compound & case & functional & remark & result \\
\hline
amorphous SiO$_{2}$ bearing 4.1 OH per nm², with adsorbed SnCl$_{4}$ & coverage 0.69 per nm², intact & ωB97M-V//r²SCAN+rVV10 & the same calculation in r2SCAN+rVV10 missed its lab check; one small patch, and a learned potential made the glass; the surface is metastable, as it has a lower form & binding energy to the surface (negative if bound) -0.75 eV \\
pyridine adsorbed on bare CoSi2(111), ending in a Si-Co-Si trilayer & coverage 0.91 per nm², intact & r²SCAN+rVV10 & not checked against measurements & binding energy to the surface (negative if bound) -1.43 eV \\
OH adsorbed on the clean RuAl(110) surface & coverage 1.00 per nm², intact & RPBE & the same calculation in r2SCAN+rVV10 missed its lab check & binding energy to the surface (negative if bound) -3.18 eV \\
HCl adsorbed on H-terminated 4H-SiC(000-1), with one H on each top C atom & coverage 1.02 per nm², intact & rev-vdW-DF2//r²SCAN+rVV10 & not checked against measurements & binding energy to the surface (negative if bound) -0.16 eV \\
Zr(NMe2)4 adsorbed on fluorinated β-Ga2O3(010), with 2.9 terminal F and 8.7 bridging F per nm² & coverage 0.73 per nm², intact & r²SCAN+rVV10 & not checked against measurements; the surface is metastable, as it has a lower form; a bond of the surface opens & binding energy to the surface (negative if bound) -4.13 eV \\
NH$_{3}$ on fluorinated m-ZrO$_{2}$(-111), surface F density 18.0 × 10¹⁴ cm⁻² & coverage 0.75 per nm², intact & ωB97M-V//r²SCAN+rVV10 & not checked against measurements; the surface is metastable, as it has a lower form; a bond of the surface opens & binding energy to the surface (negative if bound) -1.37 eV \\
adsorbed Ir(CH$_{2}$CHCH$_{2}$)$_{3}$ on Ir(211) & - & r²SCAN+rVV10//rev-vdW-DF2 & the same calculation in rev-vdW-DF2 missed its lab check & ΔE$_{ads}$ (negative for stable adsorption) -6.32 eV; formation energy with Ir(s), CH$_{4}$(g) and H$_{2}$(g) as reference states 5.51 eV \\
H$_{2}$S on the monoclinic HfO$_{2}$(-111) facet, hydroxylated with 2.3 terminal and 2.3 bridging OH per nm² and carrying 2.3 H$_{2}$O per nm² & coverage 0.76 per nm², intact & RPA+rSE@PBEsol//r²SCAN+rVV10 & not checked against measurements; at best metastable, as a reacted form is lower in r2SCAN+rVV10 & binding energy to the surface (negative if bound) -0.67 eV \\
Pt(MeCp)Me3 adsorbed on bare α-Al2O3(0001) & coverage 0.73 per nm², intact & RPBE-D3//r²SCAN+rVV10 & not checked against measurements & binding energy to the surface (negative if bound) -1.20 eV \\
TiCl4 adsorbed on bare Pt(111) & coverage 0.94 per nm², intact & r²SCAN+rVV10 & this method missed its lab check; the program warned about an electronic state & binding energy to the surface (negative if bound) -1.90 eV \\
H2S adsorbed on bare zinc-blende ZnS(110) & coverage 0.82 per nm², intact & HSE06-D3//r²SCAN+rVV10 & the same calculation in r2SCAN+rVV10 missed its lab check & binding energy to the surface (negative if bound) -0.91 eV \\
thiophene adsorbed on bare α-MoO3(010) & coverage 0.77 per nm², intact & r²SCAN+rVV10 & not checked against measurements; the gap nearly closes, so it's sensitive to the cell and method & binding energy to the surface (negative if bound) -0.36 eV \\